Calculated properties

According to DFT-r2SCAN, IrPd6Ge (Fm-3m, cubic) has a formation energy of -0.1 eV/atom.

At the DFT-r2SCAN level, LaIr3O6 (C2/m, monoclinic) shows a formation energy of -1.4 eV/atom.

At the r2SCAN+rVV10 level, Hf3Sn5S12 (R-3m, rhombohedral) shows a formation energy of -1.0 eV/atom.

According to r2SCAN+rVV10, RbScO2 (P63/mmc, hexagonal) has a formation energy of -3.0 eV/atom.

According to r2SCAN+U, SnW2O6 (P42/mnm, tetragonal) has a formation energy of -2.0 eV/atom.

At the DFT-r2SCAN level, Cs2AlTiO3N (R3, rhombohedral) shows a formation energy of -2.4 eV/atom.

According to DFT-r2SCAN, CaAgO2 (Cmce, orthorhombic) has a formation energy of -1.7 eV/atom.

At the r2SCAN+D4 level, Li4Cu2Te2Se (P-3m1) shows a formation energy of -0.8 eV/atom.

At the r2SCANh level, In2O3 (Pbcn) shows a formation energy of -1.8 eV/atom. Experimentally, In2O3 (Ia-3) has a formation enthalpy of -930.9 kJ/mol (298 K).

According to r2SCAN+rVV10, KTlSe (P21/m, monoclinic) has a formation energy of -0.9 eV/atom.

According to DFT (LDA), Li4Bi3 (Immm, orthorhombic) has a formation energy of -0.5 eV/atom.

According to DFT-r2SCAN, GeB5As4 (I-4, tetragonal) has a formation energy of 0.0 eV/atom.

According to DFT-r2SCAN, ThPt2Sn (P63/mmc) has a formation energy of -1.1 eV/atom.

According to r2SCAN+rVV10, PdSeS (P212121) has a formation energy of -0.3 eV/atom.

According to DFT-HSE06, AlTi2AsO8 (I-42d, tetragonal) has a formation energy of -2.6 eV/atom.

At the r2SCAN+rVV10 level, Rb2MgGeTe4 (C2, monoclinic) shows a formation energy of -0.8 eV/atom.

According to r2SCAN+rVV10, AuIn3Te5 (R3, rhombohedral) has a formation energy of -0.3 eV/atom.

At the DFT-r2SCAN level, L12-ordered Fe3Pt shows a formation energy of -0.2 eV/atom.

At the r2SCAN+rVV10 level, Al5Nb3O12 (Cmcm) shows a formation energy of -3.0 eV/atom.

At the r2SCAN+rVV10 level, IrPSe (Pca21, orthorhombic) shows a formation energy of -0.8 eV/atom.

At the vdW-DF3-opt2 level, Li2Sr2N (R-3m, rhombohedral) shows a formation energy of -0.4 eV/atom.

At the DFT-HSE06 level, Tl2TiWO6 (Imma, orthorhombic) shows a formation energy of -2.0 eV/atom.

At the DFT-r2SCAN level, SnB12Cl12 (R3, rhombohedral) shows a formation energy of -0.8 eV/atom.

At the r2SCAN+rVV10 level, BiCuOSe (P4/nmm) shows a formation energy of -0.8 eV/atom.